First-principles data

r2SCAN+rVV10 gives the etch step (*O)2SiF2 + HF(g) + H2O(g) → (*O)SiF3 + *OH + H2O(g) (HF breaking the Si-O back bond, with H2O as the proton's relay) on amorphous SiO2 with 4.1 F per nm² (at the Si that starts bonded to F at 1.56, F at 1.58, O at 1.60 and O at 1.61 Å, whose 1.61 Å bond breaks, 1.45 nm² cell) (remark: not checked against measurements; one patch of a glass that a learned potential made; one site of one small amorphous model; the surface is metastable, as it has a lower form) a co-adsorption energy of both molecules before reaction (negative if bound) of -1.15 eV, a reaction energy (from the separated reactants to the separated products) of -0.39 eV, a reaction energy (from the separated reactants to the adsorbed products, before desorption) of -1.03 eV and a desorption energy of the gaseous product of 0.64 eV. RPBE//r2SCAN+rVV10 predicts that the etch step (*Ge)2(*GeH)SiF + HF(g) + H2O(g) → (*Ge)2SiF2 + *GeH2 + H2O(g) (HF breaking the Si-Ge dimer bond, with H2O as the proton's relay; Ge in place of three of the site's Si neighbours) on Si(100) 2×1 with both atoms of every dimer bearing one H (1.18 nm² surface cell) (remark: not checked against measurements) has a co-adsorption energy of both molecules before reaction (negative if bound) of -0.28 eV, a reaction energy (from the separated reactants to the separated products) of -0.83 eV, a reaction energy (from the separated reactants to the adsorbed products, before desorption) of -0.76 eV and a desorption energy of the gaseous product of -0.07 eV.